When the reaction Ru(cymene)(tmm)* → Ru(cymene)* + tmm* on Ru(0001) precovered with 3.8 NH per nm² (1.59 nm² cell, cymene: p-cymene, tmm: trimethylenemethane) is calculated with harmonic transition-state theory on rev-vdW-DF2 (remark: this method missed its lab check on clean surfaces' barriers; the path may rise further; only an estimate, as no saddle converged; may be too fast, as any rise to the separated fragments isn't counted), the base-10 logarithm of the forward reaction rate constant in s⁻¹ at 200 °C is -0.9, the base-10 logarithm of the forward reaction rate constant in s⁻¹ at 300 °C is 1.6, the base-10 logarithm of the forward reaction rate constant in s⁻¹ at 400 °C is 3.3 and the log10 of the probability of reaction per impinging gas molecule at 300 °C, provided the layer does not block it is -8.4.
We ran DFT (r2SCAN) on an O atom (bonded to 4 In; 2.86 Å from the defect) at an O vacancy holding two H (charge 0; as two H on metals; the missing O was bonded to 2 In and 1 Zn; nearest metals Zn at 2.0 Å, In at 2.2 Å, In at 2.5 Å, Zn at 2.7 Å and In at 3.5 Å) in amorphous oxide of In and Zn in the atomic ratio 5:1 (remark: not checked against measurements; a learned potential made the glass; includes a lasting rearrangement of the glass; with the core hole its sign may differ) and found that its initial-state O 1s core-level shift (CLS) from the mean O binding energy in the defect-free film is 0.03 eV and its change in the atom's initial-state O 1s binding energy on introducing the defect is 0.00 eV.
We ran PBEsol on HSE06 geometries on a Hg dopant on an Al site (Hg(Al)) in α-aluminum(III) oxide (R-3c, no. 167) (charge +1, spin 1, about C3 symmetry, nucleus: O with 3 Al at 1.84 to 1.97 Å and 1 Hg at 2.06 Å, 2.06 Å from the atom with the most spin, mean of 3 alike) and found that its a_iso(¹⁷O) is -13.7 MHz, its ¹⁷O anisotropic HFCC A_aniso (A∥ = A_iso + 2A_aniso) is -17.2 MHz, its ¹⁷O C_Q is -5.33 MHz and its local spin population from Voronoi analysis is 0.199 electrons.
We ran r²SCAN ΔSCF on r²SCAN+rVV10 geometries on a Si atom (in Cl3Si; bonded to 3 Cl, and to 3 Co of the surface) of the adsorbed product of the step SiCl4 → SiCl3* + Cl* on pristine cobalt (0001) substrate (coverage 1.19 per nm²) (remark: its lab check passed, but had no case like this; the product may have lower forms) and found that its Si 2p3/2 core-level binding energy (CLBE, Fermi-level reference, aligned to one measured peak) is 101.33 eV.
We ran LAK on r²SCAN geometries on a hydroxyl's O at an O vacancy holding two H (charge +2) in amorphous In-Ga-Zn oxide (In:Ga:Zn = 2:1:1) (remark: such values missed their lab check; a learned potential made the glass; some sites include a lasting rearrangement of the glass) and found that its average magnitude of C_Q = e²qQ/h for ¹⁷O across 8 sites is 6.08 MHz, its ¹⁷O C_Q magnitude (min of 8 sites) is 4.94 MHz, its maximum absolute nuclear quadrupole coupling constant C_Q of oxygen-17 among 8 sites is 7.03 MHz and its SD (1σ) of abs(C_Q) for ¹⁷O over 8 sites is 0.72 MHz.
When one Br atom on free-standing monolayer 1H-MoS2 lacking two S atoms, one from each face and as near each other as possible is calculated with transition-state theory on HSE06-D3(BJ) on r²SCAN+rVV10 geometries (remark: not checked against measurements; bonds of the sheet break open; new bonds form within the sheet; the atom probably desorbs more easily than it passes; rough, by a factor of ten or more; no tunnelling), the log10 of the jump frequency in s⁻¹ from the landing site over the through-membrane barrier at 25 °C is -46.6 and the log10 of the jump frequency in s⁻¹ from the landing site over the through-membrane barrier at 400 °C is -13.7.
When a near-interface As vacancy at Al2O3 on As-terminated GaAs(001) (3.6 Å into the GaAs from interface 1, the upper As-terminated (001) face of GaAs against Al2O3, at a site bonded to 4 Ga) is calculated with DFT (r2SCAN) (remark: one site in one model; a metastable level in HSE06; the defect moves or rebonds away from this site; not converged with the cell's size; the same calculation in HSE06 missed its lab check), the 0/-1 CTL relative to the GaAs VBM is 0.26 eV and the -2/-3 CTL relative to the GaAs VBM is 0.76 eV.
We ran r²SCAN+rVV10 on the reaction Si-O + H2S → Si-SH + H-O of one molecule with one Si-O bond in BPSG oxide with atomic ratios B/Si = 3/14 and P/Si = 2/14 (simulation cell Si28B6P4O75) (at one 1.6 Å bond picked for a low product, with the attacked Si bonded to 4 O, and the leaving O to 1 B and 1 Si at an angle of 140° to the bond) (remark: this method missed its lab check on reaction energies; the glass is a bond-switching model) and found that its Δ_rG at 25 °C and gas partial pressures of 1 bar each is 0.69 eV, its Δ_rG at 400 °C and gas partial pressures of 1 bar each is 1.31 eV and its Δ_rG at 900 °C and gas partial pressures of 1 bar each is 2.10 eV.
We ran G0W0@ωB97X-D3(BJ)//ωB97X-D3(BJ) on gaseous MoCp2Cl2 (name: dichlorobis(cyclopentadienyl)molybdenum) (remark: not checked against measurements) and found that its ionisation energy of occupied level 1, counted from the highest, degenerate levels grouped is 7.0 eV, its ionisation energy of occupied level 2, counted from the highest, degenerate levels grouped is 8.7 eV, its ionisation energy of occupied level 3, counted from the highest, degenerate levels grouped is 8.9 eV, its ionisation energy of occupied level 4, counted from the highest, degenerate levels grouped is 9.1 eV, its ionisation energy of occupied level 5, counted from the highest, degenerate levels grouped is 10.1 eV and its ionisation energy of occupied level 6, counted from the highest, degenerate levels grouped is 10.4 eV.
We ran harmonic transition-state theory on rev-vdW-DF2 on the reaction cyclo[CH2CH2CH2CHCH]* → cyclo[CH2CH2CHCHCH]* + H* on Al-terminated D023-ZrAl3(110) (remark: this method missed its lab check on barriers) and found that its base-10 logarithm of the forward reaction rate constant in s⁻¹ at 200 °C is 3.2, its base-10 logarithm of the forward reaction rate constant in s⁻¹ at 300 °C is 4.9, its base-10 logarithm of the forward reaction rate constant in s⁻¹ at 400 °C is 6.1, its log10 of the reverse rate coefficient in s⁻¹ per surface site at 300 °C, for unit coverages of the reacting species is 4.5 and its base-10 logarithm of the reactive sticking coefficient at 300 °C is -4.3.
We ran G0W0@ωB97X-D3(BJ)//ωB97X-D3(BJ) on gaseous MoH2F3 (name: trifluorodihydridomolybdenum) (remark: not checked against measurements) and found that its ionisation energy of occupied level 7, counted from the highest, degenerate levels grouped is 15.3 eV, its ionisation energy of occupied level 8, counted from the highest, degenerate levels grouped is 15.8 eV, its ionisation energy of occupied level 9, counted from the highest, degenerate levels grouped is 16.2 eV, its ionisation energy of occupied level 10, counted from the highest, degenerate levels grouped is 16.5 eV, its ionisation energy of occupied level 11, counted from the highest, degenerate levels grouped is 16.9 eV and its ionisation energy of occupied level 12, counted from the highest, degenerate levels grouped is 36.2 eV.
We ran LAK on r²SCAN geometries on a Ga atom (bonded to 5 O; to 4 O without the defect; 2.60 Å from the defect) at interstitial H (charge -1; as a hydroxyl; nearest metals Ga at 2.4 Å, Ga at 2.5 Å, Ga at 2.6 Å, Ga at 2.6 Å and Ga at 2.9 Å) in amorphous Ga2O3 (a-Ga2O3) (remark: such values missed their lab check; a learned potential made the glass; metals trap two of the electrons; includes a lasting rearrangement of the glass) and found that its ⁷¹Ga quadrupolar coupling constant C_Q is -14.3 MHz.
When the surface dissociation step HfH(NH2)Cl2* + * → Hf(NH2)Cl2* + H* on Hf/N-terminated HfN(100) is calculated with RPBE//rev-vdW-DF2 (remark: this method puts whole depositions too far uphill), the energy of reaction with all species adsorbed separately is 1.00 eV.
When S on a lattice site (S(C)) in C (carbon) (Fd-3m, no. 227) (net spin 0 μB at charge 0 and 1 μB at charge -1) is calculated with hybrid DFT (HSE06), the offset ΔQ of the potential energy curve minima for charge states 0 and -1 is 0.60 amu^½ Å and the maximum displacement of any atom between the q = 0 and q = -1 geometries is 0.08 Å.
We ran r²SCAN ΔSCF on r²SCAN+rVV10 geometries on a C atom (in C8H20N2OTa; bonded to N and 3 C) of the adsorbed product of the step O-Ta(NtBu)(NEt2)2* + H2O → O-Ta(NtBu)(NEt2)(OH)* + HNEt2 (earlier: Ta(NtBu)(NEt2)3 binds at O-H and loses NEt2 as HNEt2) on amorphous Ta2O5 with 4.7 OH per nm² (coverage 0.79 per nm²) (remark: its lab check passed, but had no case like this; one small patch, and a learned potential made the glass; the surface is metastable, as it has a lower form; the product may have lower forms) and found that its BE(C 1s) relative to E_vac of the surface prior to adsorption (single-line experimental calibration) is 290.37 eV.
We ran B2GP-PLYP-D3(BJ)//ωB97X-D3(BJ) on the gas-phase dissociative electron attachment e⁻ + Sc(allyl)3 → Sc(allyl)2 + allyl⁻ (remark: not checked against measurements) and found that its thermochemical threshold E_th(0 K) is 2.70 eV.
We ran r²SCAN + one-dimensional multiphonon theory with HSE06 coupling on interstitial H in zinc-blende GaP (F-43m) (net spin 1 μB at charge 0 and 0 μB at charge -1, in a metastable form at charge -1) (remark: one charge is never the lowest (negative U); such values missed their lab check badly, and real capture can be far faster) and found that its σ_n(T = 300 K) for direct multiphonon capture of an electron at a defect of charge 0 is 4.9e-16 cm².
When H interstitial near the interface between HfO2 and In-terminated InAs(001) (4.7 Å into the amorphous HfO2 from interface 2, the lower cation-terminated (001) face of InAs against HfO2, bonded to 1 O at charge +1, bonded to 2 Hf at charge -1) is calculated with HISS (remark: one site in one model; one charge is only metastable; the same calculation in HSE06 missed its lab check), the +1/0 CTL relative to the InAs VBM is 3.07 eV, the +1/-1 CTL relative to the InAs VBM is 1.35 eV and the 0/-1 CTL relative to the InAs VBM is -0.38 eV.
We ran DFT (r2SCAN) on an O atom (bonded to 1 Ga and 2 Zn at 1.79 to 1.96 Å) in amorphous In-Ga-Zn oxide (In:Ga:Zn = 1:3:6) (defect-free, quenched sample 5) (remark: such values missed their lab check; a learned potential made the glass) and found that its ¹⁷O QCC (C_Q) is 4.97 MHz and its quadrupole asymmetry parameter η is 0.56.
When polar orthorhombic (Pca21) Hf0.5Zr0.5O2 with Ca on 3.12% of the cation sites and W on 3.12% of the cation sites (stress-free, one quasi-random Hf15Zr15CaWO64 cell, single domain, axis 1 the long one and 3 along the polarization as counted from fluorite) is calculated with r²SCAN+rVV10 (remark: not checked against measurements), the piezoelectric charge constant d33 is -2.4 pm/V, the piezoelectric charge constant d31 is -4.0 pm/V, the piezoelectric charge constant d32 is -2.2 pm/V, the piezoelectric charge constant d15 is -3.3 pm/V, the piezoelectric charge constant d24 is 7.6 pm/V and the piezoelectric strain coefficient d33,f of a laterally clamped film, along c is -4.29 pm/V.
When Sb on Hf's site in HfZrO4 (Pc) (net spin 0 μB at charge +1 and 1 μB at charge 0) is calculated with DD-r²SCAN + one-dimensional multiphonon theory with HSE06 coupling (remark: one charge is never the lowest (negative U); from an extrapolated curve; other routes probably dominate; such values missed their lab check badly, and real capture can be far faster), the σ_n(T = 300 K) for direct multiphonon capture of an electron at a defect of charge +1 is 4.3e-15 cm².
We ran r²SCAN+rVV10 on ZrCl4/β-Si3N4(0001) with 6.0 Cl nm⁻² and 6.0 NH nm⁻² (coverage 0.67 per nm², intact) (remark: not checked against measurements) and found that its adsorbate binding energy E_b (more negative = stronger binding) is -0.34 eV.
We ran DFT (PBEsol) on B on a lattice site paired with Bi on a lattice site (B(Ge)–Bi(Ge)) in Ge (germanium) (at the measured lattice, charge 0, C3v symmetry) and found that its ⟨d(B–Ge)⟩ (defect B, 3 neighbors, 64-site cell, 1 k-point) is 2.123 Å.
When the reaction Ta(CH3)3Cl2* → Ta(CH2)(CH3)2Cl2* + H* on Al-terminated Al3Ta(110) precovered with 5.0 C2H5 per nm² (1.4 nm² cell) is calculated with RPBE//rev-vdW-DF2 (remark: the layer rearranges into a higher form than its reference, and a lower one may exist; a lower path may have been missed), the TS energy vs. gas-phase reactant is 3.73 eV.
When Ni at an interstitial site (Ni(i)) in ordered AlSb0.5As0.5 (P-4m2, no. 115) (an ordered alloy) is calculated with G0W0 from r²SCAN + r²SCAN+rVV10 relaxation energies (remark: a lower state may be missing; spin-orbit coupling matters here, and is left out; less sure for a partly filled d or f shell; not converged with the cell's size; not checked against measurements), the (+/0) defect level above the top of the valence band is 0.45 eV.
We ran G0W0@ωB97X-D3(BJ)//ωB97X-D3(BJ) on gaseous Sn(OH)3 (name: trihydroxotin) (remark: not checked against measurements) and found that its ionisation energy of occupied level 1, counted from the highest, degenerate levels grouped is 9.3 eV, its ionisation energy of occupied level 2, counted from the highest, degenerate levels grouped is 11.7 eV, its ionisation energy of occupied level 3, counted from the highest, degenerate levels grouped is 12.2 eV, its ionisation energy of occupied level 4, counted from the highest, degenerate levels grouped is 12.3 eV, its ionisation energy of occupied level 5, counted from the highest, degenerate levels grouped is 12.8 eV and its ionisation energy of occupied level 6, counted from the highest, degenerate levels grouped is 13.6 eV.
We ran DD-PBE0 on r²SCAN geometries on Co interstitial in a-ZnSnO3 (Fermi level at mid-gap) (remark: not checked against measurements; a learned potential made the glass) and found that its energetically favored charge state is 3 e.
We ran hybrid DFT (HSE06) on F on Te's site in free-standing monolayer 2H-MoTe2 (remark: the defect holds the carrier little better than the perfect sheet does; a charge is only barely stable; such values missed their lab check) and found that its acceptor ionization energy (0/-) is 1.44 eV, its (0/-) defect level below the bottom of the conduction band is 0.13 eV, its ε(0/-1) vs. vacuum is -3.78 eV, its (-/2-) defect level above the top of the valence band is 1.84 eV, its (-/2-) defect level below the bottom of the conduction band is -0.27 eV and its ε(-1/-2) vs. vacuum is -3.38 eV.
When gaseous InEt2(hmds) (name: (bis(trimethylsilyl)amido)diethylindium (INCA-1)) is calculated with binary-encounter-Bethe (BEB) theory on G0W0 levels//ωB97X-D3(BJ) (remark: not checked against measurements), the 70 eV total electron ionisation (EI) cross-section is 46.0 Å², the 100 eV total electron ionisation (EI) cross-section is 44.2 Å², the 200 eV total electron ionisation (EI) cross-section is 34.6 Å², the 500 eV total electron ionisation (EI) cross-section is 20.1 Å² and the 1000 eV total electron ionisation (EI) cross-section is 12.2 Å².
We ran DFT (r2SCAN) on near-interface W_Si in the Si4O5N2/Si(001) system (1.4 Å into the amorphous Si4O5N2 from interface 2, at a site bonded to 1 N + 3 O) (remark: one site in one model; one charge is only metastable; includes a wider rearrangement of the stack; the same calculation in HSE06 missed its lab check) and found that its thermodynamic charge-state transition energy (+2/+1) from the top of the silicon valence band is -0.68 eV.
When interstitial hydrogen near the HfO2/Si(001) heterointerface (0.7 Å into the amorphous HfO2 from interface 1, the upper (001) face of Si against HfO2, bonded to 1 O at charge +1, bonded to 1 Hf + 1 Si at charge -1, Fermi level at the VBM of Si, against H2 molecules) is calculated with DFT (r2SCAN) (remark: one site in one model; its rebonding leaves an atom further out short of a bond; not checked against measurements), the E^f (q = 0) is 1.53 eV.
When a Zn atom (neighbours O at 1.88, 1.93, 1.99 and 2.11 Å; nearest metal Ga at 3.14 Å; 2.43 Å from the defect) at interstitial H (charge +1; as a hydroxyl; nearest metals Zn at 2.4 Å, In at 2.5 Å, Zn at 2.7 Å, In at 2.8 Å and Ga at 2.8 Å) in amorphous In-Ga-Zn-O (In:Ga:Zn = 3:1:2) is calculated with DFT (r2SCAN) (remark: not checked against measurements; a learned potential made the glass; without the cell's charged background, about 0.2 eV higher per unit of positive charge; with the core hole its sign may differ), the initial-state Zn 1s core-level shift (CLS) from the mean Zn binding energy in the defect-free film is 0.34 eV and the change in the atom's initial-state Zn 1s binding energy on introducing the defect is 0.54 eV.